Simulation summary

crystal  system  functional  remark  shortest Mn-Ru distance from the solute [Å]  Bader charge of the Mn solute [e]  Hirshfeld magnetic moment of the Mn solute [μB]  Voronoi volume of the Mn solute [Å³]
Mn impurity at the Ru(0001)/Ti(0001) CSL interface  preferred site, one solute per 1.01 nm², interface cell of 16:13 surface cells, relative rotation 13.9°, strain applied to Ti 2.2% and 2.2%  r2SCAN  an idealized interface, with no sites tried inside the Ti  2.62  0.72  3.26  13.6